Simulation summary

Q: What does HSE12+SOC give for CaRuAl2 (P4/mmm)?
A: The volume is 18.0 Å³/atom.